Simulation summary

We ran MS0 on IrPtAl4 (C2/m) and found that its density of states within about 0.2 eV of the Fermi energy is 0.245 states/eV per atom.